Computed values

| Compound | Space group | Theory | Remark | Highest-frequency Γ mode without LO–TO splitting [cm⁻¹] |
|---|---|---|---|---|
| trigonal Sr2IrPtO6 | No. 164 | MACE-MPA-0 (machine-learned potential) | without LO-TO splitting | 576 |